r2SCAN+rVV10 predicts that Ag3F18Sb2 [P21/c] has an electric field gradient V_zz at Sb of 10.0 ×10²¹ V/m², an asymmetry parameter η of the Sb EFG tensor of 0.33, a magnitude of C_Q(Sb) of 132 MHz and a highest NQR transition frequency for Sb of 38.7 MHz.
DFT (r2SCAN) gives AsNOPa2 [P3m1] an electric field gradient V_zz at As of 1.04 ×10²¹ V/m², an asymmetry parameter η of the As EFG tensor of 0.00, a magnitude of C_Q(As) of 7.82 MHz, a highest NQR transition frequency for As of 3.91 MHz, an electric field gradient V_zz at O of -0.25 ×10²¹ V/m² and an asymmetry parameter η of the O EFG tensor of 0.00.
DFT (r2SCAN) gives RbPdF4 [C2/c] an electric field gradient V_zz at Rb of -2.19 ×10²¹ V/m², an asymmetry parameter η of the Rb EFG tensor of 0.17, a magnitude of C_Q(Rb) of 7.08 MHz and a highest NQR transition frequency for Rb of 3.56 MHz.
DFT (r2SCAN) gives FeGaNb [Imma] an electric field gradient V_zz at Ga of 6.37 ×10²¹ V/m², an asymmetry parameter η of the Ga EFG tensor of 0.43, a magnitude of C_Q(Ga) of 26.4 MHz and a highest NQR transition frequency for Ga of 13.6 MHz.
DFT (r2SCAN) predicts that Ca2O4Pd [Pbam] has an electric field gradient V_zz at Ca of 4.27 ×10²¹ V/m², an asymmetry parameter η of the Ca EFG tensor of 0.78, a magnitude of C_Q(Ca) of 4.21 MHz and a highest NQR transition frequency for Ca of 0.843 MHz.
DFT (r2SCAN) predicts that Nb12Rh3Ta [Pmmm] has an electric field gradient V_zz at Ta of 3.49 ×10²¹ V/m², an asymmetry parameter η of the Ta EFG tensor of 0.90, a magnitude of C_Q(Ta) of 267 MHz and a highest NQR transition frequency for Ta of 52.3 MHz.
DFT (r2SCAN) predicts that NSe5Ti4 [C2/m] has an electric field gradient V_zz at N of -2.36 ×10²¹ V/m², an asymmetry parameter η of the N EFG tensor of 0.21, a magnitude of C_Q(N) of 1.17 MHz and a highest NQR transition frequency for N of 0.939 MHz.
DFT (r2SCAN) gives LiNpSSe [R3m] an electric field gradient V_zz at Li of 0.025 ×10²¹ V/m², an asymmetry parameter η of the Li EFG tensor of 0.18, a magnitude of C_Q(Li) of 0.024 MHz, a highest NQR transition frequency for Li of 0.012 MHz, an electric field gradient V_zz at Se of -0.66 ×10²¹ V/m² and an asymmetry parameter η of the Se EFG tensor of 0.02.
DFT (r2SCAN) predicts that GaIrTi [P-62m] has an electric field gradient V_zz at Ti of -1.93 ×10²¹ V/m², an asymmetry parameter η of the Ti EFG tensor of 0.44, a magnitude of C_Q(Ti) of 11.6 MHz, a highest NQR transition frequency for Ti of 2.43 MHz, an electric field gradient V_zz at Ga of 8.00 ×10²¹ V/m² and an asymmetry parameter η of the Ga EFG tensor of 0.10.
DFT (r2SCAN) predicts that Ba2AgAu4Si3 [P-4m2] has an electric field gradient V_zz at Ba of -3.08 ×10²¹ V/m², an asymmetry parameter η of the Ba EFG tensor of 0.10, a magnitude of C_Q(Ba) of 17.6 MHz, a highest NQR transition frequency for Ba of 8.80 MHz, an electric field gradient V_zz at Ag of 8.77 ×10²¹ V/m² and an asymmetry parameter η of the Ag EFG tensor of 0.00.
r2SCAN+rVV10 predicts that Ba2OSe [Cmc21] has an electric field gradient V_zz at O of 2.19 ×10²¹ V/m², an asymmetry parameter η of the O EFG tensor of 0.72, a magnitude of C_Q(O) of 1.35 MHz, a highest NQR transition frequency for O of 0.375 MHz, an electric field gradient V_zz at Se of -5.00 ×10²¹ V/m² and an asymmetry parameter η of the Se EFG tensor of 0.45.
r2SCAN+rVV10 gives KRh2Se4 [P2/m] an electric field gradient V_zz at K of -1.91 ×10²¹ V/m², an asymmetry parameter η of the K EFG tensor of 0.53, a magnitude of C_Q(K) of 2.79 MHz and a highest NQR transition frequency for K of 1.46 MHz.
DFT (r2SCAN) predicts that V6CoGa [Pm-3] has an electric field gradient V_zz at V of 2.83 ×10²¹ V/m², an asymmetry parameter η of the V EFG tensor of 0.97, a magnitude of C_Q(V) of 3.55 MHz, a highest NQR transition frequency for V of 0.684 MHz, an electric field gradient V_zz at Co of 0.00 ×10²¹ V/m² and an electric field gradient V_zz at Ga of 0.00 ×10²¹ V/m².
DFT (r2SCAN) predicts that InPd12Y4 [Im-3m] has an electric field gradient V_zz at Y of 0.45 ×10²¹ V/m², an asymmetry parameter η of the Y EFG tensor of 0.00 and an electric field gradient V_zz at In of 0.00 ×10²¹ V/m².
DFT (r2SCAN) gives BeRu2V [P4/mmm] an electric field gradient V_zz at V of 1.43 ×10²¹ V/m², an asymmetry parameter η of the V EFG tensor of 0.00, a magnitude of C_Q(V) of 1.80 MHz, a highest NQR transition frequency for V of 0.386 MHz, an electric field gradient V_zz at Ru of -5.17 ×10²¹ V/m² and an asymmetry parameter η of the Ru EFG tensor of 0.00.
r2SCAN+U gives K3NpO6Sr2 [C2/m] an electric field gradient V_zz at Sr of 8.45 ×10²¹ V/m², an asymmetry parameter η of the Sr EFG tensor of 0.04, a magnitude of C_Q(Sr) of 62.3 MHz and a highest NQR transition frequency for Sr of 10.4 MHz.